DFT results

## dissociation of adsorbed BBr2 into adsorbed BBr and Br on W(110)
harmonic transition-state theory on r2SCAN+rVV10//rev-vdW-DF2 results
remark: the same calculation in rev-vdW-DF2 missed its lab check on barriers
log10 of the forward rate constant in s⁻¹ at 200 °C: 12.3
log10 of the forward rate constant in s⁻¹ at 300 °C: 12.3
log10 of the forward rate constant in s⁻¹ at 400 °C: 12.3
log10(k_rev/s⁻¹) at 300 °C, per site at unit coverages: 1.2

## CdSe (P63mc, hexagonal), Li on Cd's site at the I2 stacking fault on (0001), defect charge of -1
r2SCAN (VASP) results
remark: not checked against measurements; uncertain by about 0.01 eV from the potential step across the fault
dopant segregation energy at the site closest to the fault plane, taken from the side of the polar fault with the lower dopant energy, negative values meaning segregation is favored: 0.021 eV
minimum segregation energy over sites near the planar fault, for the side of the polar fault on which the defect has the lower energy, negative if bound to the fault: 0.003 eV